Simulation summary

WPt4 (I4/m) / SevenNet-l3i5 (machine-learned potential) / shear modulus (Hill average) 82.99 GPa / Young's modulus (Hill average) 227.1 GPa / elastic constant C11 378.6 GPa / elastic constant C12 230.2 GPa / elastic constant C13 249.0 GPa / elastic constant C33 367.7 GPa